Benchmark for TbTlSe2 (R-3m)

Lattice constant a
- calculated, DFT (PBEsol): 4.128 Å
- measured: 4.21 Å (α-NaFeO2 type)

Lattice constant c
- calculated, DFT (PBEsol): 22.73 Å
- measured: 23.13 Å (α-NaFeO2 type)